Task: estimate the SevenNet-l3i5 (machine-learned potential) result for Zn substituting for Ga (site 1 of 5) in InGa5PSb5 (P3m1) (1 in 20).
Answer: substitution energy 0.04 eV